At the r2SCAN level, rock-salt LuTe [Fm-3m] shows a net magnetic moment of 0.00 μB/atom.
At the r2SCAN level, Ti2Ta2O9 [P2/m] shows a net magnetic moment of 0.00 μB/atom.
At the r2SCAN+D3 level, Mo4BS8Br3 [P-6] shows a net magnetic moment of 0.00 μB/atom.
According to r2SCAN, CoAl2 [Fm-3m] has a net magnetic moment of 0.00 μB/atom.
According to PBEsol, Sc2O [P-3m1] has a net magnetic moment of 0.00 μB/atom.
At the r2SCAN level, IrGe [Pnma] shows a net magnetic moment of 0.00 μB/atom.
According to r2SCANh, BaCu6O4 [P21/c] has a net magnetic moment of 0.00 μB/atom.
According to vdW-DF-cx, Ta3NbS8 [Imm2] has a net magnetic moment of 0.00 μB/atom.